Calculated properties

Q: What does harmonic transition-state theory on RPBE//rev-vdW-DF2 give for the reaction CH3C(CH)NH2* → CH3C(C)NH2* + H* on Rh(111)?
A: The log10 of the forward rate coefficient in s⁻¹ at 200 °C is 9.4, the log10 of the forward rate coefficient in s⁻¹ at 300 °C is 10.0, the log10 of the forward rate coefficient in s⁻¹ at 400 °C is 10.5 and the log10 of the reverse reaction rate per site in s⁻¹ at unit coverages and 300 °C is 8.0.

Task: estimate the harmonic transition-state theory on rev-vdW-DF2 result for the reaction SiH(CH3)3* → Si(CH3)3* + H* on Ir(111) precovered with 11.6 F per nm² (1.03 nm² cell) (remark: this method missed its lab check on clean surfaces' barriers; an adsorbed state may be short-lived; may be too fast, as any rise to the separated fragments isn't counted).
Answer: log10 of the forward rate coefficient in s⁻¹ at 200 °C 10.7, log10 of the forward rate coefficient in s⁻¹ at 300 °C 10.7 and log10 of the forward rate coefficient in s⁻¹ at 400 °C 10.8

Q: What does harmonic transition-state theory on r2SCAN+rVV10//rev-vdW-DF2 give for the reaction TiI4* → TiI3* + I* on Si-terminated TiSi(210) (axes b < c < a) (remark: the same calculation in rev-vdW-DF2 missed its lab check on barriers)?
A: The log10 of the forward rate coefficient in s⁻¹ at 200 °C is 12.2, the log10 of the forward rate coefficient in s⁻¹ at 300 °C is 12.2, the log10 of the forward rate coefficient in s⁻¹ at 400 °C is 12.3, the log10 of the reverse reaction rate per site in s⁻¹ at unit coverages and 300 °C is 9.7 and the base-10 logarithm of the reactive sticking coefficient at 300 °C is 0.0.

Task: estimate the harmonic transition-state theory on optB88-vdW//rev-vdW-DF2 result for the dissociation step *NH₂NH → *NH₂ + *NH on the (111) facet of Mo (remark: the same calculation in rev-vdW-DF2 missed its lab check on barriers).
Answer: log10 of the forward rate coefficient in s⁻¹ at 200 °C 10.8, log10 of the forward rate coefficient in s⁻¹ at 300 °C 11.3, log10 of the forward rate coefficient in s⁻¹ at 400 °C 11.6 and log10 of the reverse reaction rate per site in s⁻¹ at unit coverages and 300 °C -7.2

Task: estimate the harmonic transition-state theory on RPBE//rev-vdW-DF2 result for the decomposition of adsorbed Si₃H₈ to adsorbed SiH₃SiHSiH₃ and adsorbed H on silicon-terminated C54 TiSi₂(111) with 10.3 preadsorbed chlorine atoms per square nanometer (simulation cell of 1.36 nm² in the surface plane) (remark: the surface itself rearranges; the layer rearranges into a lower form than its reference; an adsorbed state may be short-lived; it may split as it lands; the layer has a lower arrangement that the search missed; counts from the reactant's rearranged layer; the top may be too high, as its layer is in a higher form than the reactant's; may include a further rebuilding of the surface; the reactant is unbound in this method, so this means little).
Answer: log10 of the forward rate coefficient in s⁻¹ at 200 °C -19.6, log10 of the forward rate coefficient in s⁻¹ at 300 °C -14.2 and log10 of the forward rate coefficient in s⁻¹ at 400 °C -10.4

Task: estimate the harmonic transition-state theory on RPBE//rev-vdW-DF2 result for the reaction Ru(acac)3* + O* → Ru(acac)2* + CH3C(O)2CHC(CH3)O* on Ru(10-15) (acac: acetylacetonate) (remark: the saddle is only one stage's, and another may be higher; the barrier may be far too high, as the path may not begin at the reactant's lowest pose; DFT didn't follow the whole path).
Answer: log10 k_fwd (s⁻¹ per site, unit coverages) at 200 °C -13.2, log10 k_fwd (s⁻¹ per site, unit coverages) at 300 °C -8.8, log10 k_fwd (s⁻¹ per site, unit coverages) at 400 °C -5.7 and log10 of the reverse reaction rate per site in s⁻¹ at unit coverages and 300 °C -9.3

Task: estimate the harmonic transition-state theory on rev-vdW-DF2 result for CCHCHC* → CHCHC* + C* on Al-terminated γ-TiAl(110) (remark: this method missed its lab check on barriers).
Answer: log10 of the forward rate coefficient in s⁻¹ at 200 °C -3.0, log10 of the forward rate coefficient in s⁻¹ at 300 °C -0.3, log10 of the forward rate coefficient in s⁻¹ at 400 °C 1.7 and log10 of the reverse reaction rate per site in s⁻¹ at unit coverages and 300 °C 3.7

Task: estimate the harmonic transition-state theory on RPBE//rev-vdW-DF2 result for the surface reaction RuCl(CO)₃* + AlH₃Cl* ⟶ RuHCl(CO)₃* + AlH₂Cl* on the Al-terminated RuAl(100) slab (remark: only an estimate, as no saddle converged).
Answer: log10 k_fwd (s⁻¹ per site, unit coverages) at 200 °C 5.3, log10 k_fwd (s⁻¹ per site, unit coverages) at 300 °C 7.0, log10 k_fwd (s⁻¹ per site, unit coverages) at 400 °C 8.2 and log10 of the reverse reaction rate per site in s⁻¹ at unit coverages and 300 °C 8.3

Task: estimate the harmonic transition-state theory on rev-vdW-DF2 result for the reaction MoO(HCl)(NH2)Cl* → MoO(NH2)Cl* + HCl* on Mo/N-terminated β-Mo2N(001) (remark: this method missed its lab check on barriers).
Answer: log10 of the forward rate coefficient in s⁻¹ at 200 °C 9.7, log10 of the forward rate coefficient in s⁻¹ at 300 °C 10.2, log10 of the forward rate coefficient in s⁻¹ at 400 °C 10.6 and log10 of the reverse reaction rate per site in s⁻¹ at unit coverages and 300 °C 7.4

Q: What does harmonic transition-state theory on optB88-vdW//rev-vdW-DF2 give for the reaction Nb(CH3O)* → Nb* + CH3O* on Si-terminated NbSi2(10-12) (remark: the same calculation in rev-vdW-DF2 missed its lab check on barriers; the surface itself rearranges; a much lower path may exist; an earlier saddle may be higher)?
A: The log10 of the forward rate coefficient in s⁻¹ at 200 °C is -1.2, the log10 of the forward rate coefficient in s⁻¹ at 300 °C is 1.0, the log10 of the forward rate coefficient in s⁻¹ at 400 °C is 2.5 and the log10 of the reverse reaction rate per site in s⁻¹ at unit coverages and 300 °C is 6.9.

Task: estimate the harmonic transition-state theory on optB88-vdW//rev-vdW-DF2 result for the reaction cyclo[CCCH2CCHCHCHCH]* → cyclo[CCCH2CCCHCHCH]* + H* on Al/Ir-terminated IrAl(110) (remark: the same calculation in rev-vdW-DF2 missed its lab check on barriers).
Answer: log10 of the forward rate coefficient in s⁻¹ at 200 °C 5.1, log10 of the forward rate coefficient in s⁻¹ at 300 °C 6.6, log10 of the forward rate coefficient in s⁻¹ at 400 °C 7.7 and log10 of the reverse reaction rate per site in s⁻¹ at unit coverages and 300 °C 0.8

Q: What does harmonic transition-state theory on RPBE//rev-vdW-DF2 give for the reaction CH₃C(CH₃)C(CH₃)CH₃* → CH₃C(CH₂)C(CH₃)CH₃* + H* on Ru/Si-terminated CsCl-type RuSi(110) (remark: the reactant is unbound in this method, so this means little)?
A: The log10 of the forward rate coefficient in s⁻¹ at 200 °C is 3.8, the log10 of the forward rate coefficient in s⁻¹ at 300 °C is 5.4 and the log10 of the forward rate coefficient in s⁻¹ at 400 °C is 6.5.